Simulation summary

According to GGA-PBEsol, Al<sub>6</sub>CoNi<sub>2</sub>Pt<sub>3</sub> [No. 6] (cell parameters taken from CoNi<sub>2</sub>Cu<sub>3</sub>Al<sub>6</sub>) has a calculated E<sub>g</sub> of 0.00 eV.

At the HSE level, Al<sub>4</sub>Ga<sub>2</sub>N<sub>3</sub>P<sub>3</sub> [No. 8] (biaxially strained by -2% in the (100) plane) shows a calculated E<sub>g</sub> of 0.93 eV.